Simulation summary

At the vdW-DF level, Ti2Ni3 [Cmcm, no. 63] shows a density of states within about 0.2 eV of the Fermi level of 0.734 states/eV per atom. At the SevenNet-l3i5 (machine-learned potential) level, Mo3GeSi5 [I4mm, no. 107] shows a formation energy of -0.43 eV/atom. At the v2-sregTM level, ScAu2O4 [I4_1/a, no. 88] (remark: doubtful: a missing or small moment may come from starting with too little spin, or none) shows a density of states within about 0.4 eV of the Fermi level of 0.522 states/eV per atom. At the AM05+U level, Cu2NiSnO4 [P2/m, no. 10] (↑↓↑↓ spin order) shows a largest spin moment on one atom of 1.762 μB and an energy relative to the parallel start of -3.185 meV per Ni atom.